MnSi2 [P4/mmm]; OFR2; theoretical density 4.82 g/cm^3; DOS at E_F 0.43 per eV per atom; vs measured: MnSi2 (tetragonal): density = 5.24 g/cm³